First-principles data

Task: estimate the HSE06 on r²SCAN geometries result for cubic SiC (3C, F-43m) with 3.12% of the carbon atoms replaced by manganese (1.5×10²¹ cm⁻³) (neutral dopant superlattice, lattice fixed at the undoped r2SCAN value, Cs site, without SOC) (remark: not checked against measurements; another form is close in energy, and other methods may prefer it).
Answer: change in energy on doping of the lowest minority-spin level arising from the splitting of the conduction band edge -1.078 eV, spectral weight of the lowest minority-spin CBM-derived level 8 %, doping-induced conduction-band-edge shift ΔE_c for the second-lowest split component (minority spin) -0.713 eV, spectral weight of the next-to-lowest minority-spin level formed by the splitting of the bottom of the conduction band 10 %, minority-spin ΔE_CB of the third-lowest split conduction band edge level on doping 0.040 eV and w_3 of the split conduction band minimum (minority spin) 31 %

Task: estimate the LAK on r²SCAN geometries result for Si-doped Zn2SnO4 (P4122), 12.5% Si_Zn, 3.1×10²¹ cm⁻³ (charge-neutral periodic doping, site bonded to 4 oxygen atoms, cell fixed to the undoped r2SCAN lattice, dopant site symmetry 1, no spin-orbit interaction) (remark: not checked against measurements; the host is distorted throughout the cell; the conduction band edge is ill-defined).
Answer: doping-induced energy shift of the bottom level of the split CB edge manifold -0.943 eV, unfolded spectral weight of the lowest component of the split conduction band minimum 70 %, energy shift on doping of the second-lowest component of the split conduction band minimum 1.162 eV and CB-edge spectral weight in the 2nd-lowest split level 17 %

Task: estimate the LAK on r²SCAN geometries result for C-substituted AlSb (F-43m, 1.56% C occupancy on the Sb site, 2.7×10²⁰ cm⁻³) (ordered doping with neutral centers, lattice parameters constrained to undoped r2SCAN+rVV10 values, excluding spin-orbit coupling) (remark: not checked against measurements).
Answer: doping-induced energy shift of the bottom level of the split CB edge manifold -0.021 eV, unfolded spectral weight of the lowest component of the split conduction band minimum 67 %, energy shift on doping of the second-lowest component of the split conduction band minimum 0.084 eV and CB-edge spectral weight in the 2nd-lowest split level 29 %

Q: What does LAK on r²SCAN+rVV10 geometries give for 2H-MoS2:Ti (P63/mmc, 12.5% Mo-site substitution, [Ti] = 2.3×10²¹ cm⁻³) (layered crystal in bulk form, neutral dopant superlattice, r2SCAN+rVV10 cell parameters of the undoped host, SOC excluded) (remark: not checked against measurements)?
A: The doping-induced energy shift of the bottom level of the split CB edge manifold is 0.115 eV, the unfolded spectral weight of the lowest component of the split conduction band minimum is 67 %, the energy shift on doping of the second-lowest component of the split conduction band minimum is 0.227 eV and the CB-edge spectral weight in the 2nd-lowest split level is 22 %.

Q: What does r2SCAN meta-GGA give for 0.781 at.% Ti-substituted Si (Fd-3m, impurity density 3.9×10²⁰ cm⁻³) (regularly spaced neutral dopants, constrained to the pristine r2SCAN cell, no SO coupling) (remark: not checked against measurements)?
A: The doping-induced energy shift of the bottom level of the split CB edge manifold is -0.080 eV, the unfolded spectral weight of the lowest component of the split conduction band minimum is 63 %, the energy shift on doping of the second-lowest component of the split conduction band minimum is 0.142 eV, the CB-edge spectral weight in the 2nd-lowest split level is 21 %, the dopant-induced energy shift of the third-lowest level arising from conduction-band-edge splitting is 0.242 eV and the w_3 of the split conduction band minimum is 10 %.

Q: What does r2SCAN meta-GGA give for 3C-SiC (F-43m) with Cd on 3.12% of the C sites (1.5×10²¹ cm⁻³) (periodic array of neutral dopants, at the undoped r2SCAN lattice, no spin-orbit coupling) (remark: not checked against measurements; its carriers are neither clearly free nor bound)?
A: The change in energy on doping of the lowest minority-spin level arising from the splitting of the conduction band edge is -0.125 eV, the spectral weight of the lowest minority-spin CBM-derived level is 27 %, the doping-induced conduction-band-edge shift ΔE_c for the second-lowest split component (minority spin) is 0.243 eV and the spectral weight of the next-to-lowest minority-spin level formed by the splitting of the bottom of the conduction band is 63 %.

Q: What does TASK on r²SCAN geometries give for Si (Fd-3m) with S on 1.56% of the Si sites (7.7×10²⁰ cm⁻³) (periodic array of neutral dopants, at the undoped r2SCAN lattice, no spin-orbit coupling) (remark: not checked against measurements; its carriers are neither clearly free nor bound; the conduction band edge is ill-defined)?
A: The doping-induced energy shift of the bottom level of the split CB edge manifold is -0.285 eV, the unfolded spectral weight of the lowest component of the split conduction band minimum is 51 %, the energy shift on doping of the second-lowest component of the split conduction band minimum is -0.008 eV, the CB-edge spectral weight in the 2nd-lowest split level is 19 %, the dopant-induced energy shift of the third-lowest level arising from conduction-band-edge splitting is 0.284 eV and the w_3 of the split conduction band minimum is 27 %.

Q: What does LAK on r²SCAN geometries give for MgZnO2 (Pmc21) with 12.5% of the Mg sites occupied by Sb (2.6×10²¹ cm⁻³) (ordered alloy host, neutral dopants in a periodic supercell, lattice fixed at undoped r2SCAN values, C_s site, without spin-orbit coupling) (remark: not checked against measurements; the host is distorted throughout the cell; another form is close in energy, and other methods may prefer it; the conduction band edge is ill-defined)?
A: The change in energy on doping of the lowest minority-spin level arising from the splitting of the conduction band edge is -2.379 eV, the spectral weight of the lowest minority-spin CBM-derived level is 26 %, the doping-induced conduction-band-edge shift ΔE_c for the second-lowest split component (minority spin) is 0.750 eV and the spectral weight of the next-to-lowest minority-spin level formed by the splitting of the bottom of the conduction band is 67 %.

Q: What does TASK on r²SCAN geometries give for c-Ge (Fd-3m) containing 1.4×10²¹ Be atoms per cm³ on lattice sites (3.12 at.%) (non-SOC calculation, ordered array of neutral impurities, host at its undoped r2SCAN lattice constants, conduction band edge defined at L) (remark: not checked against measurements)?
A: The doping-induced energy shift of the bottom level of the split CB edge manifold is 0.124 eV, the unfolded spectral weight of the lowest component of the split conduction band minimum is 74 %, the energy shift on doping of the second-lowest component of the split conduction band minimum is 0.507 eV and the CB-edge spectral weight in the 2nd-lowest split level is 20 %.